## bare monoclinic HfO2(001), surface Hf atom (bonded to 5 O, and to 2 Cl of the adsorbate; 0.8 Å below the adsorbate-free surface's top heavy atom) beside intact adsorbed Si2Cl6, coverage 0.95 per nm²
r²SCAN ΔSCF on r²SCAN+rVV10 geometries results
remark: its lab check passed, but had no case like this; the surface is metastable, as it has a lower form; its calibration, in a metal, may not carry over; at best metastable, as a reacted form is lower; less sure for a transition metal in a compound
Hf 4f7/2 core-level binding energy (CLBE, from the surface's pre-adsorption vacuum level, aligned to one measured peak): 22.26 eV